When the reactant complex of the gas-phase ligand exchange Rh(Me-amd)(CO)2 + Al(CH3)3 → Rh(CH3)(CO)2 + Al(Me-amd)(CH3)2 (singlet; Me-amd: N,N'-dimethylacetamidinate) is calculated with ωB97X-D3(BJ), the length of the Rh–N bond that is cleaved in the reaction is 2.07 Å, the bond order (Mayer) of the Rh–N bond broken on going from reactants to products is 0.73, the length of the Al–C bond that is cleaved in the reaction is 1.98 Å, the bond order (Mayer) of the Al–C bond broken on going from reactants to products is 1.04, the Rh-C internuclear distance for the bond formed in going from reactants to products is 3.51 Å and the Mayer bond order of the Rh–C bond formed in the reaction is 0.00.